First-principles data

r²SCAN predicts that Mg6PdAg2 (space group P-3m1) has a plasma frequency ωp of 7.25 eV, a r.m.s. Fermi speed of 11.4 ×10⁵ m/s, a figure of merit ρ0λ of 10.9 ×10⁻¹⁶ Ω m², a min. plasma freq. of 6.88 eV, a max. plasma freq. of 7.42 eV and a resistivity × MFP along the best axis of 10.5 ×10⁻¹⁶ Ω m².

r2SCAN+rVV10 predicts that GaSi2Te6 (space group C2/c) has a plasma frequency ωp of 1.27 eV, a r.m.s. Fermi speed of 2.21 ×10⁵ m/s, a figure of merit ρ0λ of 71.3 ×10⁻¹⁶ Ω m², a min. plasma freq. of 0.90 eV, a max. plasma freq. of 1.59 eV and a resistivity × MFP along the best axis of 47.9 ×10⁻¹⁶ Ω m².

r2SCAN+rVV10 gives Ba4O3 (space group R-3m) a plasma frequency ωp of 2.39 eV, a r.m.s. Fermi speed of 3.72 ×10⁵ m/s, a figure of merit ρ0λ of 33.6 ×10⁻¹⁶ Ω m², a min. plasma freq. of 1.59 eV, a max. plasma freq. of 2.70 eV and a resistivity × MFP along the best axis of 27.1 ×10⁻¹⁶ Ω m².

r²SCAN gives Sr3Ag4Ge2 (space group C2/m) a plasma frequency ωp of 2.78 eV, a r.m.s. Fermi speed of 4.00 ×10⁵ m/s, a figure of merit ρ0λ of 31.8 ×10⁻¹⁶ Ω m², a min. plasma freq. of 0.87 eV, a max. plasma freq. of 3.46 eV and a resistivity × MFP along the best axis of 19.4 ×10⁻¹⁶ Ω m².

r2SCAN+rVV10 gives AuSn5Se4 (space group I4/mmm) a plasma frequency ωp of 4.31 eV, a r.m.s. Fermi speed of 9.30 ×10⁵ m/s, a figure of merit ρ0λ of 26.2 ×10⁻¹⁶ Ω m², a min. plasma freq. of 4.12 eV, a max. plasma freq. of 4.65 eV and a resistivity × MFP along the best axis of 20.0 ×10⁻¹⁶ Ω m².

r²SCAN gives Zr2Ru5ZnSi2 (space group P4/mbm) a plasma frequency ωp of 2.71 eV, a r.m.s. Fermi speed of 2.90 ×10⁵ m/s, a figure of merit ρ0λ of 21.9 ×10⁻¹⁶ Ω m², a min. plasma freq. of 2.08 eV, a max. plasma freq. of 3.65 eV and a resistivity × MFP along the best axis of 13.1 ×10⁻¹⁶ Ω m².

r²SCAN predicts that La7In3N2 (space group Cmmm) has a plasma frequency ωp of 2.70 eV, a r.m.s. Fermi speed of 3.32 ×10⁵ m/s, a figure of merit ρ0λ of 23.6 ×10⁻¹⁶ Ω m², a min. plasma freq. of 2.16 eV, a max. plasma freq. of 3.10 eV and a resistivity × MFP along the best axis of 17.6 ×10⁻¹⁶ Ω m².

r²SCAN gives Nb3V8Sn (space group P3m1) a plasma frequency ωp of 2.50 eV, a r.m.s. Fermi speed of 2.13 ×10⁵ m/s, a figure of merit ρ0λ of 17.9 ×10⁻¹⁶ Ω m², a min. plasma freq. of 1.45 eV, a max. plasma freq. of 2.88 eV and a resistivity × MFP along the best axis of 13.9 ×10⁻¹⁶ Ω m².